According to r²SCAN, Nb3V3RhGa in #146 has a volume per atom of 15.3 Å³/atom.